[GLLB-SC] Ge3Si13 (Cm), +0.8% biaxial strain in the (001) plane: mh* (harmonic average over directions) = 0.212 m_0
[PBE] InPS4 (I-4, no. 82), +3% uniaxial strain along [100], other dimensions held: mh* (harmonic average over directions) = 1.005 m_0, strain energy Es = 1.882 meV atom⁻¹, uniaxial stress σ (positive in tension) = 0.835 GPa
[RPBE] TlYS2 (R-3m), on the lattice of TlBiS2: mh* (harmonic average over directions) = 0.408 m_0
[LDA] SrGa2TiO6 (R32, no. 155), on the lattice of SrAl2TiO6 (remark: doubtful): mh* (harmonic average over directions) = 1.925 m_0
[PBEsol] CuPt-ordered InGaP2 (R3m), +3% biaxial strain in the (0001) plane: mh* (harmonic average over directions) = 0.360 m_0, strain energy Es = 18.43 meV atom⁻¹, ⟨σ∥⟩ (tension positive) = 4.188 GPa
[RPBE] Sb2Sn2O7 (Fd-3m, no. 227): mh* (harmonic average over directions) = 2.724 m_0
[revPBE] ordered W0.5Mo0.5O3 (Pm, no. 6), +3% biaxial strain in the (001) plane (remark: doubtful): mh* (harmonic average over directions) = 1.946 m_0
[r2SCAN] InCu7O4 (C2/m): mh* (harmonic average over directions) = 1.502 m_0, modulus of rigidity (Hill average) = 7.71 GPa, Hill-averaged Young's modulus = 22.49 GPa, ν (Hill average) = 0.459, longitudinal acoustic velocity (polycrystalline average) = 4.067 km s⁻¹
[AM05] NaCuTa2O6 (R3, no. 146), at 2 GPa: mh* (harmonic average over directions) = 3.930 m_0
[PBEsol] GeSi2O6 (C222, no. 21) (remark: doubtful): mh* (harmonic average over directions) = 2.992 m_0
[r²SCAN+rVV10] zircon-type lutetium orthophosphate (I41/amd, no. 141): mh* (harmonic average over directions) = 2.598 m_0
[PBEsol] KH2PO3Te (Cm) (remark: doubtful): mh* (harmonic average over directions) = 1.634 m_0
[PBEsol] ZrO2 (P42/nmc) (remark: doubtful): mh* (harmonic average over directions) = 1.545 m_0
[LDA] AlBN2 (P3m1, no. 156): mh* (harmonic average over directions) = 0.885 m_0
[PBEsol] ordered Li4Si0.5Ge0.5O4 (Amm2, no. 38), -0.8% uniaxial strain along [010] (remark: doubtful): mh* (harmonic average over directions) = 3.157 m_0
[r²SCAN+D4] Bi2Sb2Se3Te3 (Cm): mh* (harmonic average over directions) = 0.093 m_0